Calculated properties

a free-standing (100) film of 6 cation layers cut from θ (C2/m) Al2O3, indexed on a 11.8 × 2.9 × 5.6 Å cell, 2×1 cell, with 3 H2O taken up on each face per 33 Å² cell | LDA on r2SCAN+rVV10 geometries (remark: not checked against measurements) | energy relative to the bulk α (corundum, R-3c) phase and free H2O at 0 K: 6.6 meV per cation | energy of the crystal that it was cut from relative to the bulk α (corundum, R-3c) phase: 127.8 meV per cation